compound; system; theory; remark; thermochemical threshold at 0 K [eV]
polar dissociation of [ZnF2]2(g) into ZnF2⁺ and ZnF2⁻ by electron impact; -; ωB97M-V//ωB97X-D3(BJ); not checked against measurements; 14.05
gas-phase dissociative electron attachment e⁻ + GeMe2(SiH3) → GeMe(SiH3) + CH3⁻; -; B2GP-PLYP-D3(BJ)//ωB97X-D3(BJ); not checked against measurements; 2.30
gas-phase dissociative electron attachment e⁻ + AlCl(SMe) → Al(SMe) + Cl⁻; -; ωB97M-V//ωB97X-D3(BJ); not checked against measurements; -0.38
dissociative (e,2e) reaction of gas-phase IrClBr3 leading to neutral IrBr3 and the Cl⁺ ion; -; r2SCAN-D4//ωB97X-D3(BJ); "not checked against measurements; a ground state's spin is unsure"; 15.49
the gas-phase dissociative ionization e⁻ + Se(iPr) → Se⁺ + iPr + 2 e⁻; -; PBE0-D3(BJ)//ωB97X-D3(BJ); not checked against measurements; 12.26
AlHF⁺ + F + 2e⁻ channel in electron ionization of gaseous AlHF2; -; r2SCAN-D4//ωB97X-D3(BJ); not checked against measurements; 14.53
gas-phase dissociative ionization e⁻ + TiCl(OMe)3 → TiCl(OMe)2⁺ + OCH3 + 2 e⁻; -; r2SCAN-D4//ωB97X-D3(BJ); not checked against measurements; 11.18
MoBr4⁺ + Br + 2e⁻ channel in electron ionization of gaseous MoBr5; -; CCSD(T)//ωB97X-D3(BJ); "not checked against measurements; some of this molecule's thresholds have a large triples correction"; 9.64
the gas-phase dissociative electron attachment e⁻ + ReF → Re + F⁻; -; PBE0-D3(BJ)//ωB97X-D3(BJ); "not checked against measurements; includes a large, rough spin-orbit shift; a ground state's spin is unsure"; 1.25
gas-phase dissociative electron attachment e⁻ + PtCp(OH) → PtCp + OH⁻; -; r2SCAN-D4//ωB97X-D3(BJ); not checked against measurements; 2.17
gas-phase dissociative ionization e⁻ + SiMe3(OCH2CF3) → SiMe2(OCH2CF3)⁺ (rearranged) + CH3 + 2 e⁻; -; ωB97M-V//ωB97X-D3(BJ); not checked against measurements; 9.87
dissociative electron ionisation of isolated CoF(CO) (products: CoF, CO⁺, 2 e⁻); -; r2SCAN-D4//ωB97X-D3(BJ); "not checked against measurements; a ground state's spin is unsure"; 16.31
gas-phase dissociative ionization e⁻ + Hf(MeCp)(NMe2) → Hf(MeCp)⁺ + NMe2 + 2 e⁻; -; B2GP-PLYP-D3(BJ)//ωB97X-D3(BJ); "not checked against measurements; a ground state's spin is unsure"; 9.80
gas-phase ion-pair formation e⁻ + RhCp(C2Me2) → RhCp⁻ + MeC≡CMe⁺ + e⁻; C2Me2: 2-butyne; r2SCAN-D4//ωB97X-D3(BJ); "not checked against measurements; the double hybrid and the other functionals disagree"; 11.09
gas-phase dissociative attachment (e + CoH(CO)3 → CO + CoH(CO)2⁻); -; CCSD(T)//ωB97X-D3(BJ); "not checked against measurements; some of this molecule's thresholds have a large triples correction; spin-contaminated"; 0.41
gas-phase ion-pair dissociation e⁻ + BCl2I → BClI⁺ + Cl⁻ + e⁻; -; B2GP-PLYP-D3(BJ)//ωB97X-D3(BJ); not checked against measurements; 8.40
the gas-phase dissociative ionization e⁻ + BMe2(StBu) → BMe(StBu) + CH3⁺ + 2 e⁻; -; ωB97M-V//ωB97X-D3(BJ); not checked against measurements; 14.00
gas-phase dissociative ionization e⁻ + SiH2(SMe) → SiH(SMe) + H⁺ + 2 e⁻; -; r2SCAN-D4//ωB97X-D3(BJ); not checked against measurements; 16.01
IrFCl⁺ + F + 2e⁻ channel in electron ionization of gaseous IrF2Cl; -; r2SCAN-D4//ωB97X-D3(BJ); not checked against measurements; 13.52
the gas-phase dissociative ionization e⁻ + SiH2Br2 → SiHBr2 + H⁺ + 2 e⁻; -; PBE0-D3(BJ)//ωB97X-D3(BJ); not checked against measurements; 17.22
the gas-phase ion-pair formation e⁻ + Sr(OH) → Sr⁺ + OH⁻ + e⁻; -; B2GP-PLYP-D3(BJ)//ωB97X-D3(BJ); not checked against measurements; 7.96
the gas-phase dissociative ionization e⁻ + W(C2H4)(CO)4 → W(CO)4⁺ + C2H4 + 2 e⁻; -; r2SCAN-D4//ωB97X-D3(BJ); not checked against measurements; 10.16
the gas-phase dissociative electron attachment e⁻ + ZnH → Zn + H⁻; -; ωB97M-V//ωB97X-D3(BJ); not checked against measurements; 0.14
the gas-phase dissociative electron attachment e⁻ + SiCl2(SMe) → SiCl(SMe) + Cl⁻; -; CCSD(T)//ωB97X-D3(BJ); not checked against measurements; -0.76